Calculated properties

r²SCAN run on K5AuO2S in P4/mmm finished: mean electron mass = 0.92 electron masses
PBEsol run on K3F2Br in Immm, +4.5% uniaxial strain along [100], other dimensions held (remark: without LO-TO splitting) finished: top optical phonon = 211 cm⁻¹